{"compound": "elementary step *Al(CH3)3Br + *MoO2Br → *Al(CH3)2Br + *MoO2(CH3)Br on the Mo(111) surface", "method": "harmonic transition-state theory on rev-vdW-DF2", "remark": "this method missed its lab check on barriers; close to its periodic image, so may depend on the cell's size; only an estimate, as no saddle converged; further bonds break past the saddle", "200 °C forward rate constant per site at unit coverages, log10(k/s⁻¹)": 11.3, "300 °C forward rate constant per site at unit coverages, log10(k/s⁻¹)": 11.5, "400 °C forward rate constant per site at unit coverages, log10(k/s⁻¹)": 11.6, "log10 of the backward rate constant in site⁻¹ s⁻¹ at 300 °C and unit coverages": -0.6}
{"compound": "the reaction CHCHCHCHC(C)O* → CCHCHCHC(C)O* + H* on Ir(211)", "method": "harmonic transition-state theory on RPBE//rev-vdW-DF2", "log10 of the rate constant of the forward reaction in s⁻¹ at 200 °C": 3.7, "log10 of the rate constant of the forward reaction in s⁻¹ at 300 °C": 5.3, "log10 of the rate constant of the forward reaction in s⁻¹ at 400 °C": 6.4, "log10 of the backward rate constant in site⁻¹ s⁻¹ at 300 °C and unit coverages": 4.4}